Computed values

According to RPBE on rescaled r2SCAN geometries, a free-standing 1.28 nm diameter [100] nanowire of TiAl (space group P4/mmm) (indices of the four-atom cell, 32 atoms per repeat, as Al16Ti16) (remark: not checked against measurements) has an energy per atom relative to the bulk crystal at 0 K of 0.615 eV/atom and an excess energy normalized by the nominal surface area at 0 K of 1.92 J/m^2. At the r²SCAN level, a free-standing (100) nanofilm (thickness 0.92 nm) of trimolybdenum silicide (space group Pm-3n, cubic) (7 atomic layers, both faces Mo/Si-terminated) (remark: not checked against measurements) shows an energy per atom relative to the bulk crystal at 0 K (excess atoms referenced to diamond-structure Si) of 0.484 eV/atom and a nominal-area surface energy γ (0 K, excess atoms at the chemical potential of bulk Si in the diamond structure) of 2.43 J/m^2. According to r²SCAN, a free-standing 1.01 nm diameter [0001] nanowire of NbSi2 (space group P6222) (36 atoms per repeat, as Nb12Si24) (remark: not checked against measurements; partly reconstructed from the ideal cut; magnetic here, unlike the bulk, perhaps spuriously) has an energy per atom relative to the bulk crystal at 0 K of 0.777 eV/atom and an excess energy normalized by the nominal surface area at 0 K of 2.15 J/m^2. According to r²SCAN, a freestanding NW (wire axis ∥ [110], D = 0.56 nm) of Al3Hf (space group I4/mmm, tetragonal) (D022 structure, 8 atoms per repeat, as Al6Hf2) (remark: not checked against measurements; partly reconstructed from the ideal cut; magnetic here, unlike the bulk, perhaps spuriously) has an energy per atom relative to the bulk crystal at 0 K of 1.388 eV/atom and an excess energy normalized by the nominal surface area at 0 K of 1.83 J/m^2. According to r²SCAN, a free-standing (0001) nanofilm (thickness 0.93 nm) of titanium (space group P63/mmc, hexagonal) (4 atomic layers) (remark: not checked against measurements; the relaxation wasn't fully converged; magnetic here, unlike the bulk, perhaps spuriously) has an energy per atom relative to the bulk crystal at 0 K of 0.461 eV/atom and an excess energy normalized by the nominal surface area at 0 K of 1.98 J/m^2. According to r²SCAN, a free-standing 3.1 nm thick (0001) film of Pd2Al3 (space group P-3m1) (30 atomic layers, both faces Al-terminated and cut 1.02 Å above the next Pd layer) (remark: not checked against measurements) has an energy per atom relative to the bulk crystal at 0 K of 0.102 eV/atom and an excess energy normalized by the nominal surface area at 0 K of 1.59 J/m^2. At the r²SCAN level, a free-standing (010) nanofilm (thickness 4.71 nm) of zirconium disilicide (space group Cmcm, orthorhombic) (31 atomic layers, both faces Si-terminated and cut 2.14 Å above the next Zr layer) (remark: not checked against measurements) shows an energy per atom relative to the bulk crystal at 0 K (excess atoms referenced to diamond-structure Si) of 0.094 eV/atom and a nominal-area surface energy γ (0 K, excess atoms at the chemical potential of bulk Si in the diamond structure) of 2.11 J/m^2. At the RPBE on rescaled r2SCAN geometries level, a free-standing (111) nanofilm (thickness 0.64 nm) of tantalum(IV) carbide (space group Fm-3m, cubic) (5 atomic layers, both faces Ta-terminated) (remark: not checked against measurements) shows an E − E_bulk per atom (0 K, μ of excess atoms set to that of metallic Ta) of 0.428 eV/atom and a surface energy per nominal area at 0 K (excess atoms referenced to Ta metal) of 1.96 J/m^2. At the r²SCAN level, a free-standing 3.11 nm thick (0001) film of Pt2Al3 (space group P-3m1) (30 atomic layers, both faces Al-terminated and cut 0.97 Å above the next Pt layer) (remark: not checked against measurements) shows an energy per atom relative to the bulk crystal at 0 K of 0.103 eV/atom and an excess energy normalized by the nominal surface area at 0 K of 1.62 J/m^2. According to r²SCAN, a freestanding NW (wire axis ∥ [110], D = 1.33 nm) of titanium trialuminide (space group I4/mmm, tetragonal) (D022 structure, 48 atoms per repeat, as Al36Ti12) (remark: not checked against measurements; magnetic here, unlike the bulk, perhaps spuriously) has an energy per atom relative to the bulk crystal at 0 K of 0.535 eV/atom and an excess energy normalized by the nominal surface area at 0 K of 1.82 J/m^2. According to RPBE on rescaled r2SCAN geometries, a free-standing 0.61 nm diameter [111] nanowire of HfN (space group Fm-3m) (20 atoms per repeat, as Hf10N10) (remark: not checked against measurements; partly reconstructed from the ideal cut) has an energy per atom relative to the bulk crystal at 0 K of 1.066 eV/atom and an excess energy normalized by the nominal surface area at 0 K of 2.23 J/m^2.